[vdW-DF3-opt1] B5N4Sb in Imm2, on the lattice of B5N4As: density of states within about 0.2 eV of the Fermi level = 0.107 states/eV per atom
[vdW-DF-cx] Sc₅Co₄Si in P4/mmm: density of states within about 0.2 eV of the Fermi level = 0.477 states/eV per atom, largest spin moment on one atom = 0.540 μB
[AM05] In2AlAs2Sb in P-3m1: density of states within about 0.2 eV of the Fermi level = 0.470 states/eV per atom
[SCAN] hcp Ru in P63/mmc, +1.12% shear strain between [1-100] and [0001]: density of states within about 0.2 eV of the Fermi level = 0.758 states/eV per atom, mean Fermi velocity = 6.794 10⁵ m/s
[DFT-PBEsol] V₄CuNi₃ in Fmm2, +0.75% biaxial strain in the (001) plane: density of states within about 0.2 eV of the Fermi level = 1.150 states/eV per atom, energy relative to the unstrained cell = 1.433 meV/atom, mean in-plane stress, positive in tension = 2.743 GPa
[DFT-PBEsol] AlMoN2 in P-3m1, on the lattice of CrMoN2: density of states within about 0.2 eV of the Fermi level = 0.263 states/eV per atom, mean Fermi velocity = 6.275 10⁵ m/s
[DFT-PBEsol] Y₄PdPtAl₂ in Pmm2: density of states within about 0.2 eV of the Fermi level = 0.980 states/eV per atom
[DFT-PBEsol] Ti in Fm3̄m: density of states within about 0.2 eV of the Fermi level = 1.643 states/eV per atom, mean Fermi velocity = 3.563 10⁵ m/s, shear modulus (Hill average) = 38.11 GPa, Young's modulus (Hill average) = 103.1 GPa, elastic constant C11 = 142.0 GPa, elastic constant C12 = 104.0 GPa; vs experiment: Ti (P63/mmc): Young's modulus = 106 GPa (tensile); Ti (α (hcp), P63/mmc): shear modulus = 44 GPa (293 K)